Computed values

PBE0-D3(BJ)//ωB97X-D3(BJ) gives the vapor-phase conversion of WH3Cl2 and SiH4 into WH4Cl and SiH3Cl by exchange of ligands (remark: not checked against measurements; strong spin-orbit coupling is left out) a reaction enthalpy at 298 K of 66.8 kJ/mol.
PBE0-D3(BJ)//ωB97X-D3(BJ) predicts that the gas-phase addition Mo((CH3)3CN)2Cl2 + BCl3 → Mo(BCl2NC(CH3)3)((CH3)3CN)Cl3 (remark: not checked against measurements) has a reaction enthalpy at 298 K of -65.4 kJ/mol.
PW6B95-D3(BJ)//ωB97X-D3(BJ) predicts that the vapor-phase conversion of GaH2(C2H5) and AlH3 into GaH3 and AlH2(C2H5) by exchange of ligands (remark: not checked against measurements) has a reaction enthalpy at 298 K of -8.0 kJ/mol.
r2SCAN-D4//ωB97X-D3(BJ) predicts that the vapor-phase conversion of TaH3Cl2 and BH3 into TaH4Cl and BH2Cl by exchange of ligands (remark: not checked against measurements) has a reaction enthalpy at 298 K of 112.4 kJ/mol.